Computed values

DFT-HSE06 gives the Al_Ti defect in anatase titania (charge +1, spin 1, about Cs symmetry, nucleus: Ti with 6 O at 1.85 to 2.10 Å, 2.1 Å from the atom with the most spin) (remark: a lower, rearranged state exists) a smallest-magnitude principal value of the ⁴⁷Ti hyperfine tensor of 1.47 MHz, a principal titanium-47 hyperfine parameter of intermediate magnitude of 1.74 MHz, a principal value of A(⁴⁷Ti) with the largest magnitude of 1.82 MHz and a core-polarization (CP) term of the ⁴⁷Ti contact hyperfine interaction of -0.59 MHz.